rev-vdW-DF2 gives a nanosheet of tungstenite (tungsten disulphide) (space group No. 194) (3 monolayers) an effective mass of electrons of 0.58 m_0. HISS+SOC gives a nanosheet of Mo<sub>2</sub>Se<sub>3</sub>Te (space group No. 12) (1L) an effective mass of electrons of 0.47 m_0.